TaPt in P4/nmm by MACE-MPA-0 (machine-learned potential) -> stiffness matrix element C44 105.6 GPa, VRH Poisson's ratio 0.342
ordered Zr₀.₅Ti₀.₅Mn₂, slab model of the (101̄0) surface, approx. thickness 12 Å, Co instead of the outermost Mn by DFT-r2SCAN (remark: doubtful) -> WF 3.72 eV
Lu₂SiCl₂ in C2/m by rev-vdW-DF2 -> lattice constant a 6.749 Å, lattice parameter b 3.928 Å, cell length c 9.444 Å, D_calc 6.127 g cm⁻³, ⟨dNN⟩ 2.741 Å, average distance from Si to its 6 nearest neighbors 2.755 Å
LaPdGeP in P4/nmm, neutral La vacancy, 32-atom simulation cell, with respect to the elemental phases by BLYP (remark: doubtful: it includes the strain energy of another functional's geometry) -> defect formation enthalpy ΔHf 4.03 eV
HfZr₄TiN₆ in Pm, C substituting for N (next to 2 Ti and 4 Zr), 1 of 12 replaced by DFT-r2SCAN -> substitution energy E_sub 1.41 eV
GdSiO in C2/m, neutral O interstitial, 24-atom cell by DFT-PBEsol -> maximum atomic displacement in the host lattice 2.483 Å
ordered Mg₀.₂₅Hg₀.₅Zn₀.₂₅Te in Cm by DFT-PBEsol -> volume 32.6 Å^3/atom
Ti₄NbGa₃ in I4/mmm by DFT-PBEsol -> volume 15.6 Å^3/atom
Cu₂NiAsS₄ in I4̄2m, Co substituting for Ni, 1 of 4 replaced by DFT-PBEsol -> substitution energy E_sub 0.24 eV
KSr₂RuO₅ in Immm, (010)-oriented surface, d_slab = 9.1 Å by DFT-HSE06 (remark: not the ground state; doubtful: the smearing may have much effect on the result) -> theoretical Eg 0.00 eV
Zr2IrP in P21/m, (010) surface, 7.6 Å film by DFT-HSE06 -> WF 3.69 eV
V₄Ru₄Ir₅ in I4/m by DFT-r2SCAN -> theoretical Eg 0.00 eV
SrTeF₆ in C2/m by r2SCAN+D3(BJ)+SOC -> heat of formation -2.88 eV/atom
Y₄Ir₂Pd in R3̄m, (101̄1)-oriented surface, d_slab = 12.3 Å by DFT-r2SCAN -> ⟨dNN⟩ 2.816 Å, distance between the top and bottom atomic planes of the slab 11.24 Å, shortest interatomic distance d_min 2.717 Å
Zr4Se3S in C2 by DFT-PBEsol -> volume 18.9 Å^3/atom
TiCo₆Si₆ in P3̄1m, Ga substituting for Si (site 1 of 3), 1 of 18 replaced by DFT-r2SCAN -> electronic density of states near the Fermi level (within about 0.4 eV) 0.526 states/eV per atom, spin polarization near the Fermi level -1.04 %, maximum local spin moment 0.579 Bohr magnetons